crystal, space group, theory, energy of formation [eV/atom]
HfRuSrBaO₆, "F4̄3m, cubic", GGA-PBE, -2.54